Computed values

Crystal & Space group & System & Functional & Remark & Result \\
\hline
Si(111), with one OH on each top Si atom & - & ordered monolayer of the aminosilane C8H21NSi (O-H* + R-SiMe2(NMe2) → O-SiMe2R* + HNMe2, R = butyl), 3.13 molecules/nm², 2 per cell & r2SCAN+rVV10 on rev-vdW-DF2 geometries & this kind of calculation missed its lab check; such changes were mostly too negative & change in work function on coating (the step in the vacuum level, with no band bending) -0.36 eV \\
initially bare 4H-SiC(11-20), after adsorbing 0.9 S per nm² & - & reaction S(g) → S(surface), 1.07 nm² cell & HSE06//r2SCAN+rVV10 & r2SCAN+rVV10 missed its lab check on metals & mean reaction energy (from zero up to this coverage) -4.29 eV \\
Si2CN4 & Aea2 & In on C's site & DD-RSH-CAM & a charge may not be stable; this method missed its lab check & transition level above valence band (+2/+1) 2.12 eV; transition level below conduction band (+2/+1) 5.34 eV; transition level above valence band (+1/0) 2.36 eV; transition level below conduction band (+1/0) 5.10 eV \\
WC & #187 & WC structure, under uniaxial tensile stress along [0001] & r²SCAN & past the first instability in r2SCAN & lowest phonon frequency (over a small supercell's wavevectors without the translations, negative if imaginary, at 15% tensile strain) -8.39 THz; lowest phonon frequency (over a small supercell's wavevectors without the translations, negative if imaginary, at 22.5% tensile strain) -11.97 THz \\
pristine copper (111) substrate & - & Al atom (bonded to 4 Cl) of intact adsorbed Al2Cl6, surface coverage 1.14 nm⁻² & RPBE ΔSCF on r2SCAN+rVV10 geometries & its lab check passed, but had no case like this; partly dissociated, with a bond stretched by over 18%; its calibration, in a metal, may not carry over; at best metastable, as a reacted form is lower & core-level Al 2p3/2 binding energy (from the Fermi level, calibrated to one measured line) 75.19 eV \\
monoclinic ZrO$_{2}$, space group P21/c, with Si on 3.12% and Ce on 3.12% of cation sites & - & cell and ions relaxed to zero stress, single Zr$_{30}$SiCeO$_{64}$ SQS cell & r2SCAN+rVV10 & - & mean static permittivity (at fixed strain) 19.5; lowest principal static permittivity (at fixed strain) 16.6; middle principal static permittivity (at fixed strain) 20.0; highest principal static permittivity (at fixed strain) 22.0 \\
In-Zn-O in the amorphous phase (In:Zn at. ratio 2:1) & - & In atom (bonded to 5 O; to 4 O without the defect; 3.18 Å from the defect) at an O vacancy (charge +2; the missing O was bonded to 3 In; nearest metals In at 2.4 Å, In at 2.5 Å, Zn at 2.8 Å, In at 3.2 Å and In at 3.4 Å) & r²SCAN & not checked against measurements; a learned potential made the glass; without the cell's charged background, about 0.2 eV higher per unit of positive charge; with the core hole its sign may differ & initial-state In 1s binding-energy shift (relative to its element's mean in the defect-free film) 0.60 eV; initial-state In 1s binding-energy shift (relative to the same atom without the defect) 0.45 eV \\
thermal ALD of NiSi on Ni/Si-terminated NiSi(010) (axes b < a < c) from NiCp2, then Si2Cl6, then H2 & - & doses: 10 Pa for 2 s then 100 Pa for 10 s then 100 Pa for 10 s, with 5 s purges & a mean-field microkinetic model on optB88-vdW//rev-vdW-DF2 (worse than guessing on published processes) & this model missed its lab check; growth from the precursor alone may be false; the model has no sink for the precursor's carbon, so any that stays limits growth; saturation is unsure, as dense layers rebuild the surface; self-limited growth, off the film's composition, with solid C favoured & net Ni growth per cycle (200 °C) 0.95 atoms/nm²; net Si growth per cycle (200 °C) 0.00 atoms/nm² \\
MeOH adsorbed on fluorinated bixbyite In2O3(111), with 10.1 F per nm² & - & associative (non-dissociative) adsorption at 0.56 nm⁻² & rev-vdW-DF2//r2SCAN+rVV10 & not checked against measurements; one of several forms of this termination & adsorption energy (negative if bound) -1.20 eV \\
gaseous SiF2(NHtBu) & - & name: (tert-butylamido)difluorosilicon & G0W0@ωB97X-D3(BJ)//ωB97X-D3(BJ) & not checked against measurements & binding energy of occupied level 19 (counted from the highest, with levels of like energy grouped) 17.0 eV; binding energy of occupied level 20 (counted from the highest, with levels of like energy grouped) 17.1 eV; binding energy of occupied level 21 (counted from the highest, with levels of like energy grouped) 17.3 eV; binding energy of occupied level 22 (counted from the highest, with levels of like energy grouped) 18.7 eV; binding energy of occupied level 23 (counted from the highest, with levels of like energy grouped) 19.4 eV; binding energy of occupied level 24 (counted from the highest, with levels of like energy grouped) 22.8 eV \\
the reaction SiH3I* → SiH3* + I* on Si-terminated Mo5Si3(110) & - & - & r2SCAN+rVV10//rev-vdW-DF2 & not checked against measurements & reaction energy (each species adsorbed separately) -1.20 eV \\
wurtzite ZnO & P63mc & Ag on Zn's site next to a vacancy of O, charge 0, spin 1/2, about Cs symmetry, nucleus: O with 4 Zn at 1.94 to 2.00 Å, 4.35 Å from the atom with the most spin, mean of 2 alike & HSE & this charge is never the stable one & principal ¹⁷O hyperfine value (smallest in size) -7.13 MHz; principal ¹⁷O hyperfine value (middle in size) -7.17 MHz; principal ¹⁷O hyperfine value (largest in size) -19.0 MHz; core-polarization part of the isotropic ¹⁷O hyperfine coupling 3.09 MHz \\
rutile TiO2 & P42/mnm & Ni on Ti's site, net spin 1 μB at charge +1 and 0 μB at charge 0 & HSE & one charge is never the lowest (negative U); the spin is unsure; the same atoms are lower as another defect; depends on the cell's size; such values missed their lab check & effective phonon energy (charge +1, along the +1/0 configuration coordinate) 30 meV; relaxation energy (charge 0, from the geometry of charge +1) 1.07 eV; Huang Rhys factor (charge 0, from the geometry of charge +1) 29; effective phonon energy (charge 0, along the +1/0 configuration coordinate) 31 meV; emission width at 0 K (electron capture at charge +1) 0.47 eV \\
Ge(111) with every top Ge atom bearing a single Br & - & etch step (*Ge)3GeBr + HF(g) → (*Ge)3GeF + HBr(g) (HF replacing Br), periodic surface cell, 1.25 nm² in area & HSE06-D3(BJ)//r2SCAN+rVV10 & r2SCAN+rVV10 missed its lab check on barriers; a higher saddle may lie on the way & activation barrier (from the adsorbed state) 1.66 eV; transition-state energy (relative to the separated reactants) 1.49 eV; reverse barrier (from the adsorbed products) 1.09 eV \\
HfNI$_{2}$(ads) → HfNI(ads) + I(ads) on HfN(100) with mixed Hf/N termination & - & - & harmonic transition-state theory on r2SCAN+rVV10//rev-vdW-DF2 & the same calculation in rev-vdW-DF2 missed its lab check on barriers & log10 of the forward rate constant in s⁻¹ (200 °C) 6.3; log10 of the forward rate constant in s⁻¹ (300 °C) 7.4; log10 of the forward rate constant in s⁻¹ (400 °C) 8.2; log10 of the backward rate constant in s⁻¹ (300 °C, per site at unit coverages) 9.0 \\
bare Ir(111) & - & N atom (bonded to O and Co) of intact adsorbed Co(CO)3(NO), coverage 0.98 per nm² & r2SCAN ΔSCF on r2SCAN+rVV10 geometries & not checked against measurements; at best metastable, as a reacted form is lower & core-level N 1s binding-energy shift (relative to N bonded to O and Co in gaseous Co(CO)3(NO), after adding the adsorbate-free surface's work function) -2.53 eV; initial-state part of the N 1s shift (relative to N bonded to O and Co in gaseous Co(CO)3(NO), after adding the adsorbate-free surface's work function) 0.58 eV; final-state (screening) part of the N 1s shift (relative to N bonded to O and Co in gaseous Co(CO)3(NO), after adding the adsorbate-free surface's work function) -3.11 eV \\
solid Pd(C11H11N2)(acac) (C11H11N2 has SMILES Cc1cc(C)c(-c2ccccn2)[n-]1) & - & molecular crystal, space group P21/c, Z = 8 in the primitive cell & r2SCAN+rVV10//rev-vdW-DF2 & the same calculation in rev-vdW-DF2 missed its lab check on differences between like compounds & static sublimation energy (no vibrations) 156.2 kJ/mol; sublimation enthalpy at 298 K (estimated as the static energy minus 2RT) 151.3 kJ/mol \\
amorphous GeSe2 & - & one Kr atom & transition-state theory on r2SCAN+rVV10 & not checked against measurements; a learned potential made the glass; uncertain by an order of magnitude or more; a real film may be far more permeable; in some cells one of the path's saddles is unconfirmed, so the barrier may be too low & log10 of the permeability in mol/(m s Pa) (dilute gas, 25 °C, median over 5 cells) -29.9; log10 of the permeability in mol/(m s Pa) (dilute gas, 200 °C, median over 5 cells) -24.0; log10 of the permeability in mol/(m s Pa) (dilute gas, 400 °C, median over 5 cells) -21.0 \\
Ru(0001), with a quarter layer of O in hcp hollows (2×2) & - & O atom (in C12H9Co2O6; bonded to C, and to Ru of the surface; O-C 1.28 Å, O-surface Ru 2.11 Å) of reacted dicobalt hexacarbonyl tert-butylacetylene (split into C12H9Co2O6 (on O and Ru) and H (on Ru)), coverage 0.57 per nm² & r2SCAN on r2SCAN+rVV10 geometries & other products may be lower & Bader charge of O (ground state) -1.13 e; Bader charge of O (with the core hole, counting its charge) -0.73 e; adsorbate's gain of Bader electrons with the core hole (which overstates the charge transfer) 0.74 \\
dissociation of adsorbed BF into adsorbed B and F on Rh(100) & - & - & rev-vdW-DF2 & - & B-F distance in the transition state (breaking bond) 2.00 Å; magnitude of the transition state's imaginary frequency (rigid slab) 197 cm-1; net Bader charge on the adsorbate in the transition state -0.24 e; zero-point correction to the forward barrier -0.04 eV \\
rhombohedral Bi$_{2}$Te$_{3}$ & #166 & C interstitial defect & HSE & a lower state may be missing; spin-orbit coupling matters here, and is left out; this method missed its lab check & transition level above valence band (+2/-2) 0.38 eV \\
AlN & - & substitutional Zn impurity at the Al site adjacent to a N-site vacancy, charge +1, spin 1/2, about Cs symmetry, nucleus: Al with 4 N at 1.84 to 1.90 Å, 3.14 Å from the atom with the most spin & r2SCAN on HSE06 geometries & - & quadrupole coupling eQVzz/h of ²⁷Al -3.68 MHz; net spin on the atom (in its Voronoi cell) 0.001 electrons \\
Ni$_{3}$Si & #221 & interstitial Nb diffusion & r²SCAN & - & Bader charge of Nb (in the lowest state) 1.30 e; magnetic moment of Nb (in the lowest state) 0 μB; relaxation volume (in the lowest state) 27.8 Å³; shortest Nb-Ni distance (in the lowest state) 2.52 Å; shortest Nb-Si distance (in the lowest state) 2.66 Å \\
HfSiO$_{4}$ & #141 & substitutional B impurity at the Si site adjacent to a substitutional N impurity at the O site, charge -1, spin 1/2, about Cs symmetry, nucleus: B with 3 O at 1.50 to 1.51 Å and 1 N at 1.55 Å, part of the defect, 1.55 Å from the atom with the most spin & HSE & in a test radical the isotropic part was over 25% off the all-electron value & principal ¹¹B hyperfine value (smallest in size) -16.6 MHz; principal ¹¹B hyperfine value (middle in size) -24.6 MHz; principal ¹¹B hyperfine value (largest in size) -26.5 MHz; core-polarization part of the isotropic ¹¹B hyperfine coupling 1.90 MHz \\
corundum (Al$_{2}$O$_{3}$) & - & substitutional Ge impurity at the Al site adjacent to a substitutional Zr impurity at the Al site, charge -1, spin 1/2, about C3 symmetry, nucleus: O with 4 Al at 1.86 to 1.98 Å, 3.03 Å from the atom with the most spin, mean of 3 alike & r2SCAN on HSE06 geometries & - & quadrupole coupling eQVzz/h of ¹⁷O 2.16 MHz; net spin on the atom (in its Voronoi cell) 0.027 electrons \\
baddeleyite-type HfO$_{2}$ & - & substitutional F impurity at the O site adjacent to a substitutional Zr impurity at the Hf site, charge 0, spin 1/2, on the O site with 3 Hf at a mean 2.08 Å, about C1 symmetry, nucleus: Hf with 7 O at 2.06 to 2.24 Å, 3.36 Å from the atom with the most spin & r2SCAN on HSE06 geometries & hardly checked against measurements for such a metal; the isotropic part lacks core polarization & isotropic ¹⁷⁷Hf hyperfine coupling a -14.2 MHz; axial ¹⁷⁷Hf hyperfine coupling b (A∥ = a + 2b) 2.13 MHz \\
tetragonal rutile SnO$_{2}$ & - & substitutional Os impurity at the Sn site, spin-polarized, total moment 2 μB at charge state +2 and 3 μB at charge state +1, not the lowest-energy structure but a metastable one at charge state +2 & HSE & - & mass-weighted displacement ΔQ between the charge states (+2/+1) 1.60 amu^½ Å; largest displacement of an atom between the charge states (+2/+1) 0.09 Å \\
S replacing O near the interface of amorphous Al$_{2}$O$_{3}$ on a single MoS$_{2}$ layer & - & z = 6.6 Å into a-Al$_{2}$O$_{3}$ (z = 0 at interface 1), bonding neighbors: 3 Al & HSE06+D3(BJ) & one site in one model; includes a wider rearrangement of the stack; this method missed its lab check & transition level above valence band of monolayer MoS2 (+2/0) 0.80 eV; transition level below conduction band of monolayer MoS2 (+2/0) 1.32 eV; transition level above valence band of amorphous Al2O3 (+2/0) 1.63 eV; transition level below conduction band of amorphous Al2O3 (+2/0) 3.80 eV \\
amorphous Ga-Zn oxide (Ga:Zn = 2:1) & - & O atom (of a hydroxyl; neighbours Ga at 1.94 Å (which has 5 O), Ga at 2.01 Å (5 O); H at 0.983 Å; 0.98 Å from the defect) at interstitial H (charge +1; as a hydroxyl; nearest metals Ga at 2.4 Å, Ga at 2.5 Å, Zn at 2.8 Å, Zn at 2.9 Å and Zn at 3.3 Å) & r2SCAN with half a core hole & such values missed their lab check; a learned potential made the glass; includes a lasting rearrangement of the glass & shift of the onset of the O K-edge absorption (relative to the same atom without the defect) 2.32 eV; shift of the centroid of the O K-edge absorption (relative to the same atom without the defect) 1.31 eV \\
Br-adsorbed Al(100) (θ = 9.4 Br/nm², initially adsorbate-free surface) & - & reaction 1/2 Br2(g) → Br(surface), periodic surface cell, 1.27 nm² in area & RPBE//r2SCAN+rVV10 & r2SCAN+rVV10 missed its lab check; a rebuilt layer, which a real surface needn't reach & mean reaction energy (from zero up to this coverage) -1.50 eV; mean reaction energy (from 6.3 per nm² up to this coverage) -1.38 eV \\
the gas-phase dissociative electron attachment e⁻ + AlCl2(dmp) → AlCl2⁻ + dmp & - & dmp: 3-dimethylaminopropyl & CCSD(T)//ωB97X-D3(BJ) & not checked against measurements & thermochemical threshold energy at 0 K 2.50 eV \\
amorphous In-Zn oxide (In:Zn = 1:5) & - & Zn atom (with a share of the trapped electrons; neighbours O at 1.96 and 2.02 Å; H at 1.76 Å; nearest metal Zn at 2.51 Å; 1.71 Å from the defect) at an O vacancy with one H 2.7 Å away (charge -1; as H on metal; the missing O was bonded to 4 Zn; the metals nearest to the vacant site are Zn at 1.6 Å, Zn at 1.7 Å, Zn at 1.7 Å, Zn at 2.8 Å and Zn at 3.1 Å) & LAK ΔSCF on r2SCAN geometries & not checked against measurements; a learned potential made the glass; metals trap two of the electrons, and in HSE06 such forms are almost never as stable as charge +1; without the cell's charged background, about 0.2 eV higher per unit of positive charge & core-level Zn 2p binding-energy shift (relative to its element's mean in the defect-free film) 0.40 eV \\